DFT results

Crystal & Space group & Functional & Remark & Formation energy [eV per atom] \\
\hline
intermetallic Mo₂Ru₃Ag₂Rh & Amm2, no. 38 & r2SCAN+SOC & - & 0.27 \\
manganese iron silicide Mn₂FeSi & Pmmm, no. 47 & PET-OMat-S (machine-learned potential) & - & -0.29 \\
In2Al2As3Sb & R3m & SG4 & - & -0.15 \\
strontium manganese tin germanide Sr₄Mn₄Sn₃Ge & I4mm, no. 107 & DFT (r2SCAN) & not the ground state & -0.48 \\